Simulation summary

Formula	Space group	Case	Theory	Density of states within about 0.4 eV of the Fermi level [states/eV per atom]
ZrPt4S7Se3	P3m1	+1.6% biaxial strain in the (0001) plane	MS-B86bl	0.098